Computed values

HfTi2Ni9 (P4/mmm) by r²SCAN -> magnetic moment 0.00 μB/atom